Computed values

rev-vdW-DF2//r²SCAN+rVV10 predicts that the removal of one surface atom as SiHCl2(g) on H-terminated Si(110) (one H per top Si atom) with 1.6 HCl per nm² adsorbed (1.25 nm² slab cell) (remark: not checked against measurements; a rebuilt layer, which a real surface needn't reach; an upper bound) has a lowest-energy removal cost among the sites examined, any ligands taken off the surface of 2.98 eV.

r²SCAN+rVV10 gives the removal of one surface atom as AlCl2(g) on Cl/Al(100) with 6.3 Cl atoms nm⁻² adsorbed on the originally clean surface (1.27 nm² slab cell) (remark: not checked against measurements; a rebuilt layer, which a real surface needn't reach; an upper bound) a lowest-energy removal cost among the sites examined, any ligands taken off the surface of 2.54 eV.

r²SCAN+rVV10 predicts that the removal of one surface atom as Cu(g) on H/Cu(111) with 9.1 H atoms nm⁻² adsorbed on the originally clean surface (0.66 nm² slab cell) (remark: not checked against measurements; an upper bound) has a lowest-energy removal cost among the sites examined, any ligands taken off the surface of 5.21 eV.

RPBE//r²SCAN+rVV10 predicts that the removal of one surface atom as SiF4(g) on Si0.5Ge0.5(100)-(2×1), with one H on each dimer atom, after adsorbing 3.3 HF per nm² (1.23 nm² cell) (remark: not checked against measurements; a rebuilt layer, which a real surface needn't reach; an upper bound; one random arrangement of the alloy) has a lowest-energy removal cost among the sites examined, any ligands taken off the surface of 0.82 eV.

r²SCAN+rVV10 gives the removal of one surface atom as H2O(g) on surface obtained by adsorbing 10.0 HF per nm² on bare a-HfO2 (1.20 nm² slab cell) (remark: not checked against measurements; a rebuilt layer, which a real surface needn't reach; an upper bound; one patch of a glass that a learned potential made) a lowest-energy removal cost among the sites examined, any ligands taken off the surface of 1.32 eV.